Crystal & Symmetry & System & Functional & Remark & Isotropic ⁶³Cu HFCC [MHz] \\
\hline
HfSiO4 & I41/amd & Cu on Hf's site, charge -1, spin 1, about C2v symmetry, nucleus: Cu with 6 O at 1.99 to 2.18 Å, part of the defect and with the most spin & HSE06 & transition-metal guests' couplings missed their lab check; much of the isotropic part may be the PAW potential's error; the orbital term is left out, and may be large & -258 \\
wurtzite ZnO & #186 & copper at the zinc position adjacent to lithium at the zinc position, charge 0, spin 1, about Cs symmetry, nucleus: Cu with 4 O at 1.85 to 1.92 Å, part of the defect and with the most spin & PBEsol on HSE06 geometries & transition-metal guests' couplings missed their lab check; much of the isotropic part may be the PAW potential's error; the orbital term is left out, and may be large & -131 \\